Simulation summary

Formula  Symmetry  System  experimental value  Theory  Remark  Result
SnPbI6  -  sheet, in-plane εxx = εyy = +2.4%  -  HSE06+D3(BJ)  -  electron affinity 5.1 eV
ZrN  Fm-3m  on the lattice of TiN  -  DFT (PBEsol)  -  density of states within about 0.2 eV of the Fermi level 0.255 states/eV per atom; mean Fermi velocity 12.31 10⁵ m/s
rhombohedral SnGeSi12  R3m  -  -  DFT (PBE)  doubtful: it includes the strain energy of another functional's geometry  energy of formation 0.1 eV per atom
hexagonal WS2  P63/mmc  under biaxial strain of +1.2% in the (0001) plane  unstrained WS2 (2H, P63/mmc): band gap = 1.4 eV (bulk, indirect)  GW (G0W0 from LDA)  -  calculated band gap 1.4 eV
orthorhombic NbTaO5  Pmc21  uniaxial strain ε = -1.5% along [100]  -  DFT (PBE)  -  hole mass (harmonic mean over directions) 1.708 m_e
orthorhombic PtZrSi2  Pmc21  uniaxially strained by +2% along [010], zero transverse strain  -  DFT (PBEsol)  -  density of states within about 0.2 eV of the Fermi level 0.499 states/eV per atom; energy relative to the unstrained cell 6.008 meV/atom; uniaxial stress, positive in tension 5.891 GPa
trigonal AlScYN3  P3m1  under biaxial strain of +1% in the (0001) plane  -  r²SCAN0  -  calculated smallest direct gap 3.685 eV
rhombohedral AgYOSe  R3m  -  -  DFT (PBEsol)  -  energy of formation -1.7 eV per atom
tetragonal TiZrPb2O6  I4/m  -  -  PBE+U  -  hole mass (harmonic mean over directions) 0.728 m_e
trigonal Zn2SSe  P3m1  P3m1-ordered, unlike-pair fraction 25%  -  DFT (PBE)  doubtful: it includes the strain energy of another functional's geometry  energy of formation -0.7 eV per atom
HfPtS4  P2/m  +2.4% biaxial strain in the (100) plane  -  PBE+D3(BJ)  -  lattice constant a 5.513 Å; lattice constant b 3.676 Å; lattice constant c 6.003 Å; density 6.855 g/cm³; mean distance to the nearest neighbour 2.452 Å; shortest distance from Pt to its first shell of neighbours 2.428 Å
Fe2PtPd  P4/mmm  -  -  DFT (PBE)  -  volume 14 Å³ per atom
HfZrO4  C2/m  -  -  r2SCAN meta-GGA  -  calculated smallest direct gap 4.138 eV
trigonal ScInN2  P3m1  at the lattice parameters of InGaN2  -  PET-OMAD-S (machine-learned potential)  -  bulk modulus 208 GPa
InGa4Sb5  R3m  +2% biaxial strain in the (0001) plane  -  DFT (PBEsol)  -  volume 31 Å³ per atom
rhombohedral InYN2  R-3m  -  -  RPBE  -  calculated band gap 1.4 eV